First-principles data

PBEsol predicts that a palladium-on-vanadium substitution in A15 V3Pt (on 1 of 24 sublattice sites) has an energy of substitution of 0.24 eV.

r2SCAN gives a gallium-on-germanium substitution in Cu2 Fe1 Ge1 Se4 (space group Fmm2) (on 1 of 4 sublattice sites) an average DOS within approximately ±0.4 eV of the Fermi level of 0.402 states/eV per atom, a spin polarisation near the Fermi level of -1.64 %, a total magnetization of the cell of 0.135 μB and a max. atomic spin moment ms of 3.417 μB.

HSE06 gives Rb2TeO2F4 (space group C2/m) a theoretical bandgap of 5.22 eV.

PET-OMat-S+D3(BJ) (machine-learned potential) gives HgZn4SeS3Te (space group Pm) a cell volume per atom of 22.7 Å³/atom.